First-principles data

crystal & space group & functional & result \\
\hline
Cu$_{8}$Sr$_{3}$Zn$_{3}$ & Immm, no. 71 & DFT-r2SCAN & interband ε2 (3 eV) 5.6; interband ε2 (5 eV) 4.0 \\
O$_{12}$Sr$_{4}$Ti$_{3}$Zr & Pmmm, no. 47 & r2SCAN + SOC & r2SCAN gap with the coupling 2.46 eV \\